formula  system  method  remark  adsorbate-induced vacuum level shift relative to the adsorbate-free surface [eV]
amorphous SiO2 surface at a coverage of 4.1 OH per nm²  adsorbed product of the step O-H* + (O)2InMe* → (O)3In* + CH4 (earlier: InMe3 binds at O-H and loses Me as CH4, then the grafted group loses Me as CH4 to another O-H), 0.69 nm⁻² coverage  r2SCAN on r2SCAN+rVV10 geometries  one small patch, and a learned potential made the glass; the surface is metastable, as it has a lower form; the product may have lower forms  0.15